DFT results

* MgZn2S2Se (P3m1), (11-20) surface, 7.8 Å film: PBEsol calculated band gap 2.48 eV